Simulation summary

1. orthorhombic zinc germanium dinitride [Pna21]: Meep, on r²SCAN with the gap of HSE06 flat-lens zone efficiency η under 532 nm illumination 46 %
2. monoclinic Tl2Ta3NbO11 [C2/c]: Meep, on r²SCAN with the gap of HSE06 flat-lens zone efficiency η under 532 nm illumination 63 %
3. orthorhombic-I titanium(IV) oxide: Meep, on r²SCAN with the gap of HSE06 flat-lens zone efficiency η under 532 nm illumination 68 %
4. orthorhombic Ba2SrO3 [Immm]: Meep, on r²SCAN with the gap of HSE06 flat-lens zone efficiency η under 532 nm illumination 22 %
5. triclinic LiLa3Y3Al3Se14 [P1]: Meep, on r²SCAN+rVV10 with the gap of HSE06 flat-lens zone efficiency η under 532 nm illumination 79 %
6. InAl3S6 [R3]: Meep, on r²SCAN with the gap of HSE06 flat-lens zone efficiency η under 532 nm illumination 71 %
7. orthorhombic Ba2MgTe3 [Pnma]: Meep, on r²SCAN with the gap of HSE06 flat-lens zone efficiency η under 532 nm illumination 68 %